Computed values

r²SCAN+rVV10 gives ThRu4Si6 (I-42m) a ΔHf of -0.6 eV/atom.
r2SCAN gives TaRuTe4 (C2/m) a total magnetic moment per atom of 0.0 μB per atom.